orthorhombic PdSi(101) grown on rhombohedral KErS2(0001) by r²SCAN+rVV10 (remark: this method failed a lab check: work of separation) → work of separation 0.398 J/m²
cubic AlP(110) grown on cubic FeS2(100), coincidence cell 2 by r²SCAN+rVV10 → work of separation 1.20 J/m², minimum distance across the interface d_min 2.32 Å, interfacial dipole energy 0.301 eV
hexagonal AlN(10-10) grown on monoclinic ScTaO4(110), coincidence cell 2 by r²SCAN+rVV10 → work of separation 2.36 J/m², minimum distance across the interface d_min 1.78 Å, interfacial dipole energy -0.128 eV
I-42m Ag2BaGeS4(100) on I-42d CuInSe2(101) by r²SCAN+rVV10 → work of separation 0.473 J/m², minimum distance across the interface d_min 2.24 Å, interfacial dipole energy -0.0797 eV
cubic LaPt2(100) grown on orthorhombic Ca2Sn(001) by r²SCAN+rVV10 (remark: this method failed a lab check: work of separation) → work of separation 1.81 J/m²
C15 ScNi2(110) grown on C15 YNi2(110), coincidence cell 3 by r²SCAN+rVV10 → work of separation 4.37 J/m², minimum distance across the interface d_min 2.45 Å, ΔΦ (ScNi2 relative to YNi2) 0.961 eV
orthorhombic Ca2SnO4(101) grown on zircon-type YVO4(110) by r²SCAN+rVV10 → work of separation 1.24 J/m², minimum distance across the interface d_min 2.19 Å, interfacial dipole energy -1.94 eV
trigonal Si3N4(10-10) grown on monoclinic Sr2B2O5(001) by r²SCAN+rVV10 → work of separation 2.38 J/m², minimum distance across the interface d_min 1.64 Å, interfacial dipole energy 0.812 eV
tetragonal HgCdTe2(001) [zincblende (100)] grown on trigonal CaMg2Bi2(10-11) by r²SCAN+rVV10 → work of separation 0.490 J/m², minimum distance across the interface d_min 2.83 Å, interfacial dipole energy 0.592 eV
Fddd TiSi2(001) on P6222 NbSi2(0001) by r²SCAN+rVV10 → work of separation 4.91 J/m², minimum distance across the interface d_min 2.55 Å, ΔΦ (TiSi2 relative to NbSi2) -0.465 eV
fcc Pt(110) grown on cubic InSb(110) by r²SCAN+rVV10 (remark: this method failed a lab check: work of separation) → work of separation 2.77 J/m²
I4/mmm MoSi2(110) on I-42m Ag2ZnSnS4(001) by r²SCAN+rVV10 (remark: this method failed a lab check: work of separation) → work of separation 1.17 J/m²
rock-salt NiO(100) grown on tetragonal PrOBr(001) by r²SCAN+rVV10 → work of separation 0.439 J/m², minimum distance across the interface d_min 2.96 Å, interfacial dipole energy 0.429 eV
tetragonal ZrO2(001) grown on hexagonal MoTe2(0001), coincidence cell 2 by r²SCAN+rVV10 → work of separation 0.295 J/m², minimum distance across the interface d_min 3.29 Å, interfacial dipole energy 0.0759 eV
I-42m Cu2CdSnTe4(101) on P21/m HfSe3(101) by r²SCAN+rVV10 → work of separation 0.394 J/m², minimum distance across the interface d_min 2.57 Å
Cmc21 Si2N2O(010) on R-3m TlSbTe2(10-14) by r²SCAN+rVV10 → work of separation 1.06 J/m², minimum distance across the interface d_min 2.18 Å, interfacial dipole energy 1.49 eV
hexagonal WC(10-10) grown on tetragonal Hf2Si(001) by r²SCAN+rVV10 → work of separation 5.13 J/m², minimum distance across the interface d_min 2.24 Å, ΔΦ (WC relative to Hf2Si) 1.04 eV
rhombohedral AlF3(01-12) grown on columbite CaNb2O6(010) by r²SCAN+rVV10 → work of separation 1.05 J/m², minimum distance across the interface d_min 1.79 Å, interfacial dipole energy 2.57 eV
P63/mmc AgCoO2(0001) on C2/c SnNb2O6(100) by r²SCAN+rVV10 → work of separation 1.11 J/m², minimum distance across the interface d_min 2.20 Å, interfacial dipole energy 0.287 eV
tetragonal SnO(001) grown on β-BeO2H2(011) by r²SCAN+rVV10 → work of separation 0.239 J/m², minimum distance across the interface d_min 2.62 Å, interfacial dipole energy 0.394 eV
Fm-3m Pt(111) on P63/mcm Nb5N6(0001) by r²SCAN+rVV10 → work of separation 3.34 J/m², minimum distance across the interface d_min 2.43 Å, ΔΦ (Pt relative to Nb5N6) 2.21 eV
trigonal Te(10-10) grown on orthorhombic BaTiO3(100) by r²SCAN+rVV10 → work of separation 0.443 J/m², minimum distance across the interface d_min 2.04 Å, interfacial dipole energy 1.99 eV
cubic SiGe(110) grown on rhombohedral CuInO2(11-20) by r²SCAN+rVV10 → work of separation 1.84 J/m², minimum distance across the interface d_min 1.69 Å, interfacial dipole energy 0.892 eV
cubic ScPt3(110) grown on delafossite CuCrO2(01-12) by r²SCAN+rVV10 (remark: this method failed a lab check: work of separation) → work of separation 1.91 J/m²
Fd-3m SrPd2(100) on Fm-3m TiC(100) by r²SCAN+rVV10 → work of separation 2.11 J/m², minimum distance across the interface d_min 2.03 Å, ΔΦ (SrPd2 relative to TiC) -0.826 eV
rhombohedral La4Ti3O12(10-14) grown on hexagonal ZnO(11-20) by r²SCAN+rVV10 → work of separation 1.51 J/m², minimum distance across the interface d_min 1.97 Å, interfacial dipole energy -1.35 eV
hexagonal MoSe2(0001) grown on rhombohedral MgPdF6(0001) by r²SCAN+rVV10 → work of separation 0.470 J/m², minimum distance across the interface d_min 2.95 Å, interfacial dipole energy -2.92 eV
orthorhombic Cu2SnTe3(010) grown on hexagonal NbSe2(0001) by r²SCAN+rVV10 → work of separation 0.337 J/m², minimum distance across the interface d_min 2.53 Å, ΔΦ (Cu2SnTe3 relative to NbSe2) -1.26 eV
fcc Al(110) grown on trigonal ThCu2P2(0001) by r²SCAN+rVV10 (remark: this method failed a lab check: work of separation) → work of separation 1.27 J/m²
fcc Al(111) grown on hexagonal BaAgSb(10-10), coincidence cell 2 by r²SCAN+rVV10 (remark: this method failed a lab check: work of separation) → work of separation 0.798 J/m²
Pm-3m KHgF3(100) on Fm-3m SnTe(100), fit 2 by r²SCAN+rVV10 → work of separation 1.20 J/m², minimum distance across the interface d_min 2.05 Å, interfacial dipole energy 0.125 eV
tetragonal Sr3SiO5(101) grown on rock-salt LiI(100) by r²SCAN+rVV10 → work of separation 0.798 J/m², minimum distance across the interface d_min 1.73 Å, interfacial dipole energy -0.270 eV